First-principles data

Within DFT-PBEsol, Th2AgSi3 (P-6m2) is found to have a net magnetization of 0.0 Bohr magnetons per atom.
Cd3O2S (Cmcm) was studied in DFT-HSE06, where its net magnetization equals 0.0 Bohr magnetons per atom.
Within DFT-r2SCAN, NaLiPb2F6 (R3) is found to have a net magnetization of 0.0 Bohr magnetons per atom.
KBiW2O8 (C2) was studied in DFT-r2SCAN, where its net magnetization equals 0.0 Bohr magnetons per atom.